{"formula": "freestanding HfO₂ membrane with (101) faces and 6 cation layers, derived from the tetragonal P42/nmc polymorph", "case": "indexed on a 3.6 × 3.6 × 5.2 Å cell, 1×2 cell, bare, doped with 2 Al for Hf and 1 O vacancy per 89 Å² cell, dopants in the middle layers", "xc": "r²SCAN+rVV10", "remark": "not checked against measurements; the doped film is only metastable", "average effective coordination number of Al": 4.1, "mean Al–ligand bond length [Å]": 1.833, "average Bader charge on the aluminum atoms [e]": 2.51, "smallest aluminum–aluminum spacing [Å]": 3.85, "minimum distance between Al and the oxygen vacancy [Å]": 2.28, "mean bond-vector change far from the dopant atoms [Å]": 0.08}
{"formula": "a free-standing (001) film of 6 cation layers cut from polar orthorhombic (Pca21) ZrO2", "case": "polar axis c, 1×2 cell, with 2 × (OH⁻ added on the positive face and H⁺ added on the negative face), doped with 1 Al for Zr and 1 interstitial H per 53 Å² cell, dopants in the middle layers", "xc": "r²SCAN+rVV10", "remark": "not checked against measurements", "average effective coordination number of Al": 5.8, "mean Al–ligand bond length [Å]": 1.934, "average Bader charge on the aluminum atoms [e]": 2.52, "shortest Al–H distance [Å]": 2.26, "mean bond-vector change far from the dopant atoms [Å]": 0.03}